| formula | space group | theory | remark | highest optical phonon frequency at Γ [cm⁻¹] |
|---|---|---|---|---|
| PbAu2O4 | I41/a | MACE-MPA-0 (machine-learned potential) | without LO-TO splitting | 567 |
| YSc$_2$Al$_2$N$_5$ | I4mm | PET-MAD-S 1.6 (machine-learned potential) | without LO-TO splitting | 752 |